A-site-ordered spinel CuInCr₄Se₈ by r2SCAN+U and HSE06 -> static relative permittivity 11.6